[r²SCAN+SOC] Y2CuGa [P4/mmm, tetragonal], (110) surface plane, 9.7 Å thick layer: density of states N(E) averaged over approximately E_F ± 0.2 eV = 0.691 states/eV per atom
[DFT-HSE06] simple cubic polonium, (311) surface plane, 8.0 Å thick layer: density of states N(E) averaged over approximately E_F ± 0.2 eV = 0.264 states/eV per atom
[DFT-r2SCAN] Ti3Fe4Ga [P4/mmm, tetragonal], (110) surface plane, 10.3 Å thick layer (remark: doubtful): density of states N(E) averaged over approximately E_F ± 0.2 eV = 0.707 states/eV per atom, spin polarization near E_F = -39.97 %, largest on-site spin moment = 2.215 μB
[DFT (LDA)] AuIn6Bi2 [P2/m, monoclinic], (110) surface plane, 7.6 Å thick layer: density of states N(E) averaged over approximately E_F ± 0.2 eV = 0.384 states/eV per atom
[DFT-r2SCAN] Mn3Ga4 [R-3m, rhombohedral]: density of states N(E) averaged over approximately E_F ± 0.2 eV = 0.435 states/eV per atom, spin polarization near E_F = -25.99 %, largest on-site spin moment = 3.162 μB
[DFT (LDA)] CaPtAl2 [R3m, rhombohedral], (11-20) surface plane, 6.5 Å thick layer: density of states N(E) averaged over approximately E_F ± 0.2 eV = 0.618 states/eV per atom
[DFT-HSE06] Zr2MnRh [P4/mmm], (110) surface, 9.0 Å film (remark: doubtful): density of states N(E) averaged over approximately E_F ± 0.2 eV = 0.546 states/eV per atom
[rVV10] ScTeSe4 [C2/m], sheet, 2 layers: density of states N(E) averaged over approximately E_F ± 0.2 eV = 0.480 states/eV per atom
[DFT-HSE06] Hf4C3 [R-3m], (11-20) surface, 6.5 Å film: density of states N(E) averaged over approximately E_F ± 0.2 eV = 0.312 states/eV per atom
[DFT-PBEsol] MnCo5Ga4 [P4/mmm, tetragonal], (101) surface plane, 11.1 Å thick layer: density of states N(E) averaged over approximately E_F ± 0.2 eV = 0.632 states/eV per atom, spin polarization near E_F = 8.33 %, largest on-site spin moment = 3.254 μB
[BLYP] Pd6CuAl2 [Fmmm, orthorhombic], (100) surface plane, 6.0 Å thick layer (remark: doubtful): density of states N(E) averaged over approximately E_F ± 0.2 eV = 0.358 states/eV per atom
[r²SCAN+D3(BJ)] HfSeTe [Pm, monoclinic], free-standing 2D crystal, layer count 2: density of states N(E) averaged over approximately E_F ± 0.2 eV = 0.071 states/eV per atom
[HSE12] MgSc2Hf [R-3m], (10-10) surface, 3.7 Å film (remark: doubtful: a label or description may not fit the structure that was computed): density of states N(E) averaged over approximately E_F ± 0.2 eV = 1.188 states/eV per atom
[HSE12+SOC] MgLaZn2In [I-4m2]: density of states N(E) averaged over approximately E_F ± 0.2 eV = 0.420 states/eV per atom
[DFT-HSE06] FeCo4Ni4 [I4/mmm, tetragonal], (001) surface plane, 6.9 Å thick layer: density of states N(E) averaged over approximately E_F ± 0.2 eV = 0.189 states/eV per atom, spin polarization near E_F = 22.36 %, largest on-site spin moment = 3.368 μB
[DFT-r2SCAN] SrPd2Ga [P6_3/mmc, hexagonal], (10-10) surface plane, 3.8 Å thick layer: density of states N(E) averaged over approximately E_F ± 0.2 eV = 0.568 states/eV per atom
[SG4] Zr4ZnSb [P4/mcc, tetragonal], (101) surface plane, 6.5 Å thick layer: density of states N(E) averaged over approximately E_F ± 0.2 eV = 1.242 states/eV per atom
[DFT-PBEsol] Mg2LaZn2 [I4/mmm, tetragonal], (100) surface plane, 8.6 Å thick layer: density of states N(E) averaged over approximately E_F ± 0.2 eV = 0.830 states/eV per atom
[DFT-r2SCAN] Ni2Cu4Al [R3m]: density of states N(E) averaged over approximately E_F ± 0.2 eV = 0.584 states/eV per atom, largest on-site spin moment = 0.479 μB
[r²SCAN+D3(BJ)] HfSbSe4 [C2/m, monoclinic]: density of states N(E) averaged over approximately E_F ± 0.2 eV = 0.311 states/eV per atom
[r²SCAN+D3(BJ)] Ag3Al [C2/c], (001) surface, 9.4 Å film (remark: doubtful): density of states N(E) averaged over approximately E_F ± 0.2 eV = 0.294 states/eV per atom
[DFT-r2SCAN] NbW2 [Cmmm, orthorhombic], (100) surface plane, 9.6 Å thick layer: density of states N(E) averaged over approximately E_F ± 0.2 eV = 0.826 states/eV per atom
[DFT-PBEsol] ordered SrMg0.8Zn0.2 [P4/mmm, tetragonal], (101) surface plane, 15.9 Å thick layer: density of states N(E) averaged over approximately E_F ± 0.2 eV = 0.986 states/eV per atom
[vdW-DF3-opt1] Nb5Au [Cmmm, orthorhombic], (100) surface plane, 6.9 Å thick layer: density of states N(E) averaged over approximately E_F ± 0.2 eV = 1.289 states/eV per atom
[DFT-PBEsol] manganese orthogermanate, (010) slab, about 14 Å thick, with cobalt in place of the outermost manganese: density of states N(E) averaged over approximately E_F ± 0.2 eV = 0.382 states/eV per atom, spin polarization near E_F = 0.36 %, largest on-site spin moment = 4.152 μB
[DFT-PBEsol] W2Pt4Ni3, (100) slab, roughly 8 angstroms thick, using the ordered phase's crystallographic axes, outermost nickel atoms replaced by copper: density of states N(E) averaged over approximately E_F ± 0.2 eV = 0.804 states/eV per atom
[DFT-r2SCAN] Nb3MoRu2, (010) film, about 13 Å thick ({110} on the underlying cubic axes): density of states N(E) averaged over approximately E_F ± 0.2 eV = 0.711 states/eV per atom
[r²SCAN+SOC] Au2Cu8Ge [C2/m, monoclinic], (100) surface plane, 12.6 Å thick layer: density of states N(E) averaged over approximately E_F ± 0.2 eV = 0.330 states/eV per atom
[vdW-DF-cx] Y2ZnIn [P4/mmm, tetragonal]: density of states N(E) averaged over approximately E_F ± 0.2 eV = 0.747 states/eV per atom, average band velocity magnitude at E_F = 3.207 10⁵ m/s
[DFT-PBEsol] Fe3AlGe [R-3m, rhombohedral]: density of states N(E) averaged over approximately E_F ± 0.2 eV = 0.505 states/eV per atom, spin polarization near E_F = -30.78 %, shear modulus (VRH average) = 74.75 GPa, VRH-averaged elastic modulus E = 194.2 GPa, elastic tensor component C11 = 298.1 GPa, elastic tensor component C12 = 138.8 GPa
[DFT-HSE06] Ti6PtGe2 [P-62m]: density of states N(E) averaged over approximately E_F ± 0.2 eV = 0.630 states/eV per atom
[SOGGA] InAuNiSn [C2/m, monoclinic], (010) surface plane, 8.3 Å thick layer: density of states N(E) averaged over approximately E_F ± 0.2 eV = 0.585 states/eV per atom